{"formula": "TbOs2Si2", "sg": "I4/mmm, #139", "xc": "DFT-r2SCAN", "interband ε_2 at 0.5 eV": 46, "interband ε_2 at 0.75 eV": 32, "interband ε_2 at 1 eV": 23, "interband ε_2 at 1.25 eV": 16, "interband ε_2 at 1.5 eV": 12, "interband ε_2 at 2 eV": 7.7}
{"formula": "K3LaBi2O6", "sg": "P-3m1, #164", "xc": "DFT-r2SCAN", "3p orbital population per K atom (occupied states)": 6.0, "occupied K 3p band center relative to the valence band maximum [eV]": -12.19, "5d orbital population per La atom (occupied states)": 1.3, "occupied La 5d band center relative to the valence band maximum [eV]": -1.82, "4f orbital population per La atom (occupied states)": 0.3, "occupied La 4f band center relative to the valence band maximum [eV]": -1.02}
{"formula": "InPuVCl6", "sg": "P-31c, #163", "xc": "r2SCAN+U", "mean atomic volume [Å^3/atom]": 30.9}
{"formula": "Ir2Al9", "sg": "P21/c", "xc": "DFT-r2SCAN", "bare intraband plasma frequency ħω_p [eV]": 3.13, "lowest principal unscreened plasma frequency [eV]": 2.43, "lowest plasmon energy [eV]": 18.31, "α_s (opaque sample) [%]": 43, "fraction of daylight transmitted by a 10-nm-thick film [%]": 17, "spectral extent of optical hyperbolicity [eV]": 0.00}